Simulation summary

Al2Ga3InP6 (C2), (100) slab, 17.6 Å film; BEEF-vdW; ionization energy 5.73 eV
Ni2ScB (P3212), Co dopant on a Ni site, 1 in 18; PBEsol; substitutional energy 0.16 eV
Zr3Sc2C4 (C2/m); HSE06 (remark: doubtful: it includes the strain energy of another functional's geometry); E_f -0.86 eV/atom
NiRu2Mo (Imm2), (100) slab, 5.4 Å film; PBEsol; work function Φ 4.54 eV
NbW5Mo2 (C2/m), neutral W vacancy (next to 2 Nb and 6 W), 24-atom cell; HSE06; density of states within about 0.4 eV of the Fermi energy 0.447 states/eV per atom
Ga2In2NAs3 (Pmm2); r2SCAN; density of states within about 0.4 eV of the Fermi energy 0.047 states/eV per atom
CrMo4Ta3 (P4/mmm), (110) slab, 11.1 Å film; r2SCAN; surface energy per unit area 2.87 J m⁻²
InSc6S4 (P21/m), neutral In interstitial, 44-atom cell, from the pure elements; BEEF-vdW (remark: doubtful: it includes the strain energy of another functional's geometry); formation energy E_f 3.64 eV